| Compound | Symmetry | Case | Method | Result |
|---|---|---|---|---|
| chalcopyrite silver gallium telluride | - | temperature: 600, bands: hse06, carriers: holes, doping: 19 | AMSET without the carriers' screening of phonons (r2SCAN's bands fitted to HSE06's, with spin-orbit coupling) | S (AMSET, p = 10¹⁹ cm⁻³, T = 600 K) 341 μV/K; maximum p-type power factor at 600 K from AMSET 18.8 μW/(cm K²); doping-optimised p-type AMSET power factor along the most favourable axis at 600 K 19.3 μW/(cm K²); AMSET p-type PF_best/PF_worst at 600 K and the optimal doping for the best axis 1.1; maximum p-type thermoelectric figure of merit at 600 K (assumed κL) 0.63 |
| SnZnNaSb | P2_12_12_1 | temperature: 600, bands: hse06, carriers: holes, doping: 19 | AMSET without the carriers' screening of phonons (r2SCAN's bands fitted to HSE06's, with spin-orbit coupling) | S (AMSET, p = 10¹⁹ cm⁻³, T = 600 K) 335 μV/K; maximum p-type power factor at 600 K from AMSET 27.2 μW/(cm K²); doping-optimised p-type AMSET power factor along the most favourable axis at 600 K 47.1 μW/(cm K²); AMSET p-type PF_best/PF_worst at 600 K and the optimal doping for the best axis 3.3; maximum p-type thermoelectric figure of merit at 600 K (assumed κL) 0.76 |
| Pb4CaSe5 | I4/mmm | temperature: 600, bands: hse06, carriers: holes, doping: 19 | AMSET without the carriers' screening of phonons (r2SCAN's bands fitted to HSE06's, with spin-orbit coupling) | S (AMSET, p = 10¹⁹ cm⁻³, T = 600 K) 294 μV/K; maximum p-type power factor at 600 K from AMSET 20.0 μW/(cm K²); doping-optimised p-type AMSET power factor along the most favourable axis at 600 K 23.1 μW/(cm K²); AMSET p-type PF_best/PF_worst at 600 K and the optimal doping for the best axis 1.6; maximum p-type thermoelectric figure of merit at 600 K (assumed κL) 0.52 |
| HfCu2Te3 | C2/m | temperature: 600, bands: hse06, carriers: holes, doping: 19 | AMSET without the carriers' screening of phonons (r2SCAN's bands fitted to HSE06's, with spin-orbit coupling) | S (AMSET, p = 10¹⁹ cm⁻³, T = 600 K) 263 μV/K; maximum p-type power factor at 600 K from AMSET 16.0 μW/(cm K²); doping-optimised p-type AMSET power factor along the most favourable axis at 600 K 30.6 μW/(cm K²); AMSET p-type PF_best/PF_worst at 600 K and the optimal doping for the best axis 3.9; maximum p-type thermoelectric figure of merit at 600 K (assumed κL) 0.64 |
| SnAlAuTe4 | I-4 | temperature: 600, bands: hse06, carriers: holes, doping: 19 | AMSET without the carriers' screening of phonons (r2SCAN's bands fitted to HSE06's, with spin-orbit coupling) | S (AMSET, p = 10¹⁹ cm⁻³, T = 600 K) 385 μV/K |
| ordered Mg0.25Hg0.5Zn0.25Te | I-42m | temperature: 600, bands: hse06, carriers: holes, doping: 19 | AMSET without the carriers' screening of phonons (r2SCAN's bands fitted to HSE06's, with spin-orbit coupling) | S (AMSET, p = 10¹⁹ cm⁻³, T = 600 K) 368 μV/K; maximum p-type power factor at 600 K from AMSET 10.3 μW/(cm K²); doping-optimised p-type AMSET power factor along the most favourable axis at 600 K 10.8 μW/(cm K²); AMSET p-type PF_best/PF_worst at 600 K and the optimal doping for the best axis 1.2; maximum p-type thermoelectric figure of merit at 600 K (assumed κL) 0.43 |
| antiperovskite Sr3SbN | Pm-3m | temperature: 600, bands: hse06, carriers: holes, doping: 19 | AMSET without the carriers' screening of phonons (r2SCAN's bands fitted to HSE06's, with spin-orbit coupling) | S (AMSET, p = 10¹⁹ cm⁻³, T = 600 K) 281 μV/K; maximum p-type power factor at 600 K from AMSET 4.6 μW/(cm K²); doping-optimised p-type AMSET power factor along the most favourable axis at 600 K 4.6 μW/(cm K²); AMSET p-type PF_best/PF_worst at 600 K and the optimal doping for the best axis 1.0; maximum p-type thermoelectric figure of merit at 600 K (assumed κL) 0.21 |
| BiKCs2 | P6_3/mmc | temperature: 600, bands: hse06, carriers: holes, doping: 19 | AMSET without the carriers' screening of phonons (r2SCAN's bands fitted to HSE06's, with spin-orbit coupling) | S (AMSET, p = 10¹⁹ cm⁻³, T = 600 K) -278 μV/K; maximum p-type power factor at 600 K from AMSET 1.7 μW/(cm K²); doping-optimised p-type AMSET power factor along the most favourable axis at 600 K 2.3 μW/(cm K²); AMSET p-type PF_best/PF_worst at 600 K and the optimal doping for the best axis 1.6; maximum p-type thermoelectric figure of merit at 600 K (assumed κL) 0.10 |
| TiHgCu2Se4 | I-42m | temperature: 600, bands: hse06, carriers: holes, doping: 19 | AMSET without the carriers' screening of phonons (r2SCAN's bands fitted to HSE06's, with spin-orbit coupling) | S (AMSET, p = 10¹⁹ cm⁻³, T = 600 K) 504 μV/K; maximum p-type power factor at 600 K from AMSET 20.6 μW/(cm K²); doping-optimised p-type AMSET power factor along the most favourable axis at 600 K 23.1 μW/(cm K²); AMSET p-type PF_best/PF_worst at 600 K and the optimal doping for the best axis 1.4; maximum p-type thermoelectric figure of merit at 600 K (assumed κL) 0.75 |
| CdAg2SiTe4 | I-4 | temperature: 600, bands: hse06, carriers: holes, doping: 19 | AMSET without the carriers' screening of phonons (r2SCAN's bands fitted to HSE06's, with spin-orbit coupling) | S (AMSET, p = 10¹⁹ cm⁻³, T = 600 K) 395 μV/K; maximum p-type power factor at 600 K from AMSET 15.7 μW/(cm K²); doping-optimised p-type AMSET power factor along the most favourable axis at 600 K 15.9 μW/(cm K²); AMSET p-type PF_best/PF_worst at 600 K and the optimal doping for the best axis 1.0; maximum p-type thermoelectric figure of merit at 600 K (assumed κL) 0.64 |
| Se11S | C2 | - | AMSET without the carriers' screening of phonons (r2SCAN's bands fitted to HSE06's, with spin-orbit coupling) | S (AMSET, p = 10¹⁹ cm⁻³, T = 600 K) 477 μV/K; hole POP scattering rate at 600 K (undoped crystal) 40.7 per ps |
| In2HgTe4 | P-42c | temperature: 600, bands: hse06, carriers: holes, doping: 19 | AMSET without the carriers' screening of phonons (r2SCAN's bands fitted to HSE06's, with spin-orbit coupling) | S (AMSET, p = 10¹⁹ cm⁻³, T = 600 K) 411 μV/K; maximum p-type power factor at 600 K from AMSET 12.0 μW/(cm K²); doping-optimised p-type AMSET power factor along the most favourable axis at 600 K 13.1 μW/(cm K²); AMSET p-type PF_best/PF_worst at 600 K and the optimal doping for the best axis 1.4; maximum p-type thermoelectric figure of merit at 600 K (assumed κL) 0.53 |
| In4S3 | C2/m | temperature: 600, bands: hse06, carriers: holes, doping: 19 | AMSET without the carriers' screening of phonons (r2SCAN's bands fitted to HSE06's, with spin-orbit coupling) | S (AMSET, p = 10¹⁹ cm⁻³, T = 600 K) 440 μV/K; maximum p-type power factor at 600 K from AMSET 7.5 μW/(cm K²); doping-optimised p-type AMSET power factor along the most favourable axis at 600 K 17.4 μW/(cm K²); AMSET p-type PF_best/PF_worst at 600 K and the optimal doping for the best axis 20.3; maximum p-type thermoelectric figure of merit at 600 K (assumed κL) 0.37 |
| Sb2Te3 (antimony telluride) | P6_3mc | temperature: 600, bands: hse06, carriers: holes, doping: 19 | AMSET without the carriers' screening of phonons (r2SCAN's bands fitted to HSE06's, with spin-orbit coupling) | S (AMSET, p = 10¹⁹ cm⁻³, T = 600 K) 128 μV/K; maximum p-type power factor at 600 K from AMSET 10.4 μW/(cm K²); doping-optimised p-type AMSET power factor along the most favourable axis at 600 K 17.7 μW/(cm K²); AMSET p-type PF_best/PF_worst at 600 K and the optimal doping for the best axis 2.3; maximum p-type thermoelectric figure of merit at 600 K (assumed κL) 0.25 |
| AgInTe2 (silver indium telluride) | I-42d | temperature: 600, bands: hse06, carriers: holes, doping: 19 | AMSET without the carriers' screening of phonons (r2SCAN's bands fitted to HSE06's, with spin-orbit coupling) | S (AMSET, p = 10¹⁹ cm⁻³, T = 600 K) 358 μV/K; AMSET p-type PF_best/PF_worst at 600 K and the optimal doping for the best axis 1.0 |
| KCu2VTe4 | Ama2 | temperature: 600, bands: hse06, carriers: holes, doping: 19 | AMSET without the carriers' screening of phonons (r2SCAN's bands fitted to HSE06's, with spin-orbit coupling) | S (AMSET, p = 10¹⁹ cm⁻³, T = 600 K) 417 μV/K; maximum p-type power factor at 600 K from AMSET 6.9 μW/(cm K²); doping-optimised p-type AMSET power factor along the most favourable axis at 600 K 10.3 μW/(cm K²); AMSET p-type PF_best/PF_worst at 600 K and the optimal doping for the best axis 2.1; maximum p-type thermoelectric figure of merit at 600 K (assumed κL) 0.34 |
| CdZnAsP | P212121 | temperature: 600, bands: hse06, carriers: holes, doping: 19 | AMSET without the carriers' screening of phonons (r2SCAN's bands fitted to HSE06's, with spin-orbit coupling) | S (AMSET, p = 10¹⁹ cm⁻³, T = 600 K) 323 μV/K; maximum p-type power factor at 600 K from AMSET 21.8 μW/(cm K²); doping-optimised p-type AMSET power factor along the most favourable axis at 600 K 26.2 μW/(cm K²); AMSET p-type PF_best/PF_worst at 600 K and the optimal doping for the best axis 1.5; maximum p-type thermoelectric figure of merit at 600 K (assumed κL) 0.74 |
| AgBi5S8 | C2/m | temperature: 600, bands: hse06, carriers: holes, doping: 19 | AMSET without the carriers' screening of phonons (r2SCAN's bands fitted to HSE06's, with spin-orbit coupling) | S (AMSET, p = 10¹⁹ cm⁻³, T = 600 K) 323 μV/K; maximum p-type power factor at 600 K from AMSET 5.2 μW/(cm K²); doping-optimised p-type AMSET power factor along the most favourable axis at 600 K 6.8 μW/(cm K²); AMSET p-type PF_best/PF_worst at 600 K and the optimal doping for the best axis 1.9; maximum p-type thermoelectric figure of merit at 600 K (assumed κL) 0.23 |
| AuAsTe | C2/c | temperature: 600, carriers: holes, doping: 19 | AMSET, without screening, in r2SCAN with spin-orbit coupling | S (AMSET, p = 10¹⁹ cm⁻³, T = 600 K) 376 μV/K |
| YBiTe3 | Fddd | temperature: 600, bands: hse06, carriers: holes, doping: 19 | AMSET without the carriers' screening of phonons (r2SCAN's bands fitted to HSE06's, with spin-orbit coupling) | S (AMSET, p = 10¹⁹ cm⁻³, T = 600 K) 278 μV/K; maximum p-type power factor at 600 K from AMSET 4.8 μW/(cm K²); doping-optimised p-type AMSET power factor along the most favourable axis at 600 K 8.6 μW/(cm K²); AMSET p-type PF_best/PF_worst at 600 K and the optimal doping for the best axis 10.4; maximum p-type thermoelectric figure of merit at 600 K (assumed κL) 0.23 |
| Au2BaS2 | I4_1/amd | temperature: 600, bands: hse06, carriers: holes, doping: 19 | AMSET without the carriers' screening of phonons (r2SCAN's bands fitted to HSE06's, with spin-orbit coupling) | S (AMSET, p = 10¹⁹ cm⁻³, T = 600 K) 463 μV/K; maximum p-type power factor at 600 K from AMSET 6.2 μW/(cm K²); doping-optimised p-type AMSET power factor along the most favourable axis at 600 K 9.0 μW/(cm K²); AMSET p-type PF_best/PF_worst at 600 K and the optimal doping for the best axis 17.6; maximum p-type thermoelectric figure of merit at 600 K (assumed κL) 0.31 |